At the DD-r2SCAN level, the (Hf_Al–V_O) defect complex in rhombohedral LaAlO3 (in its lowest form at each charge) (remark: rough, as the host's stress is far from linear; not checked against measurements) shows a pressure coefficient of ε(+1/0) − EV of 1 meV/GPa and a pressure coefficient of the (+1/0) transition level relative to the conduction band, as depth below the CBM of -9 meV/GPa.